Simulation summary

huntite-type yttrium aluminum borate, CB electrons by r²SCAN + spin-orbit coupling → S (900 K, doping 1e+18 cm⁻³) -789 uV/K, S (900 K, doping 1e+19 cm⁻³) -591 uV/K, S (900 K, doping 1e+20 cm⁻³) -392 uV/K, S (900 K, doping 1e+21 cm⁻³) -189 uV/K
barium hexafluoronickelate(IV) (BaNiF6) [R-3m] by r²SCAN+U → modulus of volume elasticity 59 GPa
BaAl2SiS6 [P1] by r2SCAN → phonon free energy at 50 K 49 meV per atom, phonon free energy at 100 K 45 meV per atom, phonon free energy at 200 K 30 meV per atom, phonon free energy at 298 K 7 meV per atom, phonon free energy at 600 K -105 meV per atom, phonon free energy at 1000 K -312 meV per atom
potassium oxopentachloromolybdate(V) (K2MoOCl5) [Pnma] by r²SCAN+U+rVV10 and HSE06 → ε(0) 6.7
MgNiF6 [R-3], hole transport by r²SCAN+U + spin-orbit coupling (remark: The holes are so heavy that they may hop rather than move in bands, which the calculation assumes) → S (300 K, doping 1e+18 cm⁻³) 851 uV/K, S (300 K, doping 1e+19 cm⁻³) 653 uV/K, S (300 K, doping 1e+20 cm⁻³) 454 uV/K, S (300 K, doping 1e+21 cm⁻³) 255 uV/K
Co3Ir [Pmm2] by PBEsol → electronic mean free path λ at room temperature weighted by contribution to the current 5.0 nm, current spin polarization (majority spin positive) 12 %
Sr4Al6O12S [I-43m], holes by HSE06 + spin-orbit coupling (remark: The holes are so heavy that they may hop rather than move in bands, which the calculation assumes) → S (600 K, doping 1e+18 cm⁻³) 816 uV/K, S (600 K, doping 1e+19 cm⁻³) 617 uV/K, S (600 K, doping 1e+20 cm⁻³) 418 uV/K, S (600 K, doping 1e+21 cm⁻³) 215 uV/K
ordered BeTe0.6Se0.4 [I-4m2] by r2SCAN → nearest-neighbour Be–Se distance 2.29 Å, nearest-neighbour Be–Te distance 2.42 Å
Ba5Sc6O14 [Cmc21] by HSE06 → high-frequency relative permittivity 3.25, n 1.80, refractive index anisotropy (Δn) 0.009, optical reflectivity at photon energies below Eg 0.082, electronic contribution to the polarizability 47.0 Å³ per formula unit
antimony sulfobromide (SbSBr) [Pnma] by r²SCAN+rVV10 → high-frequency edge of the phonon DOS 333 cm-1, zone-center wavenumber νLO of the highest longitudinal mode 333 cm-1, centroid of the phonon DOS 146 cm-1, Debye temperature from the mean phonon frequency 280 K, largest gap in the vibrational density of states (VDOS) 41 cm-1, zero-point energy 27.1 meV per atom
CuAsO3 [R-3] by r²SCAN + spin-orbit coupling (remark: The undoped crystal's own electrons and holes change the coefficient by 10 μV/K or more up to 10²¹ per cm³ at 300 K, up to 10²¹ at 600 K and up to 10²¹ at 900 K, and the second set's often at heavier doping and lower temperature too. Those values, of which some even have their sign reversed, hang on the overlap, and on giving electrons and holes the same relaxation time. r2SCAN can close a real gap. HSE06 gives these bands a gap of 0.80 eV; The holes are so heavy that they may hop rather than move in bands, which the calculation assumes) → 300 K conductivity-to-relaxation-time ratio (undoped) 8.9 ×10¹⁸ per Ω m s, 600 K conductivity-to-relaxation-time ratio (undoped) 17 ×10¹⁸ per Ω m s, 900 K conductivity-to-relaxation-time ratio (undoped) 25 ×10¹⁸ per Ω m s
LuAsSe [Pnma] by r²SCAN + spin-orbit coupling (remark: The undoped crystal's own electrons and holes change the coefficient by 10 μV/K or more up to 10¹⁹ per cm³ at 300 K, up to 10²⁰ at 600 K and up to 10²⁰ at 900 K, and the second set's often at heavier doping and lower temperature too. Those values, of which some even have their sign reversed, hang on the gap, and on giving electrons and holes the same relaxation time. r2SCAN usually makes a gap too narrow) → equilibrium electron-hole pair density of the undoped crystal at room temperature 4.9e+18 cm⁻³, equilibrium electron-hole pair density of the undoped crystal at 600 K 2.5e+19 cm⁻³, equilibrium electron-hole pair density of the undoped crystal at 900 K 6.9e+19 cm⁻³